r2SCAN meta-GGA gives Lu<sub>6</sub>As<sub>2</sub>Sb<sub>3</sub>Bi [C2/m] a volume of 26.6 Å^3/atom.
r2SCAN+D3(BJ) gives C<sub>2</sub>H<sub>4</sub>N<sub>2</sub>S<sub>2</sub> [P2<sub>1</sub>/c] an effective mass of electrons of 1.29 mₑ.
DFT (PBEsol) predicts that Pb<sub>3</sub>Cd<sub>2</sub>Se<sub>5</sub> [R-3m] has an effective mass of electrons of 0.18 mₑ.
PET-OMAD-S (machine-learned potential) predicts that ScBiS<sub>3</sub> [R3c] has a lowest zone-center optical phonon frequency (negative if imaginary) of 57.25 cm^-1.
PET-OMAD-S (machine-learned potential) gives ZrPdCuIn [P42/mmc] a volume of 16.8 Å^3/atom.
MACE-MPA-0 (machine-learned potential) predicts that Cd2SnS3 [P-3m1] has a formation enthalpy of -0.47 eV per atom.
HSEsol predicts that HP-Bi2O3 [P31c] has a theoretical minimum direct energy gap of 2.525 eV. In the lab, Bi2O3 (β, tetragonal, P-421c) shows a band gap of 2.58 eV.
DFT (PBEsol) predicts that ordered Sn<sub>0.5625</sub>Si<sub>0.4375</sub> [P3m1] has a volume of 27.6 Å^3/atom.
DFT (PBEsol) predicts that LiBaOH [P4/nmm] has a harmonic average of the effective mass of holes over crystal directions of 0.903 mₑ.
PET-OMat-S (machine-learned potential) predicts that Ag<sub>6</sub>CdAl [P4/mmm] has a bulk modulus B<sub>0</sub> of 85 GPa.
r2SCAN meta-GGA predicts that CaCu<sub>3</sub>PdZn<sub>2</sub> [Fmm2] (-0.8% biaxial strain in the (001) plane) has a volume of 15.0 Å^3/atom.
mBEEF gives cubic perovskite LaTiO<sub>3</sub> (at 4 GPa) a mean density of states in a window of roughly ±0.2 eV centred on E<sub>F</sub> of 0.425 states/eV per atom.